Computed values

When Al4 Ir2 Mo1 Nb1 [P-4m2, no. 115] is calculated with r2SCAN, the volume per atom is 15.2 Å^3/atom.
We ran MS-PBEl on Ga3 Mg2 Ru1 [R-3m, no. 166] (-2% biaxial strain in the (0001) plane) and found that its volume per atom is 16.0 Å^3/atom.
We ran r2SCAN on Z phase (TaCrN) (-0.75% biaxial strain in the (001) plane) and found that its DOS within ~0.2 eV of E<sub>F</sub> is 0.336 states/eV per atom, its strain-induced change in total energy is 3.274 meV atom⁻¹ and its average in-plane stress (tensile positive) is -6.374 GPa.
When Cu1 Rh2 Ta1 [Pmmm, no. 47] is calculated with PBEsol, the volume per atom is 14.1 Å^3/atom.
We ran LDA on Mo2Si3C5 [R3m] (+2% biaxial strain in the (0001) plane) and found that its DOS within ~0.2 eV of E<sub>F</sub> is 0.340 states/eV per atom, its strain-induced change in total energy is 11.78 meV atom⁻¹ and its average in-plane stress (tensile positive) is 8.381 GPa.
We ran PBEsol on Ir1 Nb1 Ni1 Zn1 [I-4m2, no. 119] (remark: doubtful) and found that its resistivity ρ at 300 K is 49.5 uOhm cm.
When Au8 Co1 Cu1 [Cmmm, no. 65] is calculated with HSEsol (remark: not the ground state; doubtful), the volume per atom is 16.0 Å^3/atom.
We ran PBEsol on Ga2 Hf1 [Cmcm, no. 63] and found that its lowest optical-branch frequency at the BZ center (negative for an imaginary mode) is 73.76 1/cm.
We ran TPSS on Ba1 La2 Ru1 Y1 [P4/mmm, no. 123] and found that its DOS within ~0.2 eV of E<sub>F</sub> is 1.205 states/eV per atom.
When Be1 O4 Zn3 [I-42m, no. 121] is calculated with r2SCAN, the computed min. direct gap is 2.136 eV.
We ran r2SCAN on Al5 As1 Bi2 P2 [C2, no. 5] and found that its lowest optical-branch frequency at the BZ center (negative for an imaginary mode) is 74.27 1/cm, its average electronic part of the relative permittivity is 10.20 and its long-wavelength index of refraction (isotropic average) is 3.194.
We ran r2SCAN on Ga1 Hf1 Pt2 [P6<sub>3</sub>/mmc, no. 194] (on the lattice of TiPt2Ga) (remark: without LO-TO splitting) and found that its highest phonon wavenumber at q = 0 (without LO–TO splitting) is 250 1/cm.